FeCoGe₂ (space group Cmmm, No. 65)
functional: r2SCAN
net magnetic moment: 0.35 μB/atom

Co₂SiO₄ (space group Fddd, No. 70)
functional: r2SCAN
net magnetic moment: 0.00 μB/atom

Bi₂CoTe₅ (space group P1, No. 1)
functional: r2SCAN+rVV10
net magnetic moment: 0.00 μB/atom

Mn2Sc2Se5 (space group P2/c)
functional: r2SCAN+rVV10
net magnetic moment: 0.00 μB/atom

PtCu2P2 (space group P-3m1)
functional: r2SCAN+rVV10
net magnetic moment: 0.00 μB/atom

LaRuZn₂ (space group Cmcm, No. 63)
functional: r2SCAN+rVV10
net magnetic moment: 0.00 μB/atom

Ba2ZrTiO6 (space group Fm-3m)
functional: r2SCAN
net magnetic moment: 0.00 μB/atom

Bi₂CuCoO₆ (space group Pnma, No. 62)
functional: r2SCAN+U+rVV10
net magnetic moment: 0.00 μB/atom